Calculations on orthorhombic Sr₅Ge₂Te₂ in Cmce with r2SCAN meta-GGA yield a density ρ of 4.66 g/cm3, an energy relative to competing phases of -18 meV atom⁻¹ and a cohesive energy Ec of 3.67 eV atom⁻¹. With r2SCAN meta-GGA, we obtain for tetragonal Zr₄Ru₃Ag₂ in I4/mmm a compression modulus of 143 GPa. With r2SCAN meta-GGA, we obtain for triclinic V₂Mo₄O₁₇ in P1̄ a shear modulus of 46 GPa and a modulus of elasticity in tension of 119 GPa. With r2SCAN meta-GGA, we obtain for the (331) surface of Co2MnGe in Fm-3m a WF of 4.28 eV. Calculations on a rhombohedral Cu₃CdPd₁₂S₇(101̄1) slab in R3m with RPBE yield a RPBE adsorption energy of H of -0.28 eV. With r2SCAN meta-GGA, we obtain for tetragonal KCo₂ThN₂ in P4₂/mcm a density ρ of 6.83 g/cm3, an energy relative to competing phases of 321 meV atom⁻¹, a cohesive energy Ec of 4.73 eV atom⁻¹ and a density of states at the Fermi level of 0.31 per eV per atom. Calculations on a rhombohedral Cu₃Si₂(202̄5) slab in R3̄m with r2SCAN meta-GGA yield a surface energy σ of 0.97 J/m2. With r2SCAN meta-GGA, we obtain for monoclinic lutetium digermanate (Lu₂Ge₂O₇) in C2/m a theoretical bandgap energy of 4.50 eV. With r2SCAN meta-GGA, we obtain for orthorhombic K₃TiS₃ in Cmce a density ρ of 2.16 g/cm3, an energy relative to competing phases of 10 meV atom⁻¹ and a cohesive energy Ec of 3.81 eV atom⁻¹. Calculations on Lu2InSi2 in P4/mbm (compare: mixture) with RPBE against the same mixture yield a RPBE reaction energy for formation from the competing phases of 62 meV atom⁻¹. With r2SCAN+rVV10, we obtain for hexagonal CsTa₃Te₃ in P6₃/m a formation energy per atom of -0.50 eV atom⁻¹. Calculations on Ba7Ca16HgBr48 in P3 with r2SCAN0 yield a theoretical bandgap energy of 4.92 eV. Calculations on rhombohedral B₆PoO₁₂ in R3̄ with r2SCAN+rVV10 yield a shear modulus of 23 GPa and a modulus of elasticity in tension of 54 GPa. With the study of a defect (r2SCAN, against HSE06's band edges, with one trapped carrier's self-interaction removed), we obtain for a sodium atom occupying a calcium lattice site in tetragonal Ca₄CdO₅ in I4/mmm an E_f(defect) at EF = (EV + EC)/2 for the most favorable chemical potentials of -0.30 eV. Calculations on rhombohedral Y₃AmGe₃ in R3c with r2SCAN meta-GGA yield a density ρ of 6.88 g/cm3, an energy relative to competing phases of 43 meV atom⁻¹, a cohesive energy Ec of 4.64 eV atom⁻¹ and a density of states at the Fermi level of 0.65 per eV per atom. With r2SCAN meta-GGA, we obtain for a monoclinic Ba₂BiSbO₆(112̄) slab in C2/m a surface energy σ of 0.70 J/m2. Experimentally, CuAlTe2 (chalcopyrite, I-42d) has a density of 5.5 g/cm³. With r2SCAN+rVV10, we obtain for CuAlTe2 in P21/c a density ρ of 5.34 g/cm3 and a cohesive energy Ec of 3.60 eV atom⁻¹. Calculations on the (011) surface of Pt2GeSi in P21/m with DFT (PBEsol) yield a WF of 4.79 eV. Calculations on the (20-21) surface of LiGdSn in P63mc with r2SCAN meta-GGA yield a surface energy σ of 1.02 J/m2. Calculations on hexagonal GaAlTe₂ in P6̄m2 with optB86b-vdW yield a formation energy per atom of -0.34 eV atom⁻¹. Calculations on BaZn3Al2 in Cmmm with r2SCAN meta-GGA yield a formation energy per atom of -0.22 eV atom⁻¹. Measurements on Ga0.5In0.5As (alloy, F-43m) find a band gap of 0.72 eV (polycrystal, 300 K, direct, n = 5e16 to 2.5e18 cm-3, photoconductivity). Calculations on InGaAs2 in P-4m2 with HSE06 hybrid DFT yield a theoretical smallest direct band-gap energy Eg,dir of 0.74 eV. Calculations on tetragonal CsHf₂Ge₂S₂ in I4/mmm with r2SCAN+rVV10 yield a net spin moment of 0.00 μ_B/atom. Calculations on orthorhombic LaTi₃NbN₅ in Cmc2₁ with r2SCAN meta-GGA yield a formation energy per atom of -1.54 eV atom⁻¹.